First-principles data

crystal & case & method & remark & mean effective coordination number of La & mean bond length of La [Å] & mean Bader charge of La [e] & shortest distance from La to La [Å] & shortest distance from La to O vacancy [Å] & mean change in the bond vectors far from the dopants [Å] \\
\hline
polar o-phase (Pca21) ZrO$_2$ (111) film with 6 layers of metal ions and vacuum on both sides & P along [001], 1×2 supercell, 2 each of OH⁻ on the (+) polar surface and H⁺ on the (−) polar surface, Zr-site doping with 2 La plus 1 O vacancy per 92 Å² supercell, La in cation layer 1 counted from the (−) surface & r²SCAN+rVV10 & not checked against measurements; includes a lasting rearrangement of the host & 6.55 & 2.442 & 2.19 & 3.73 & 3.41 & 0.00 \\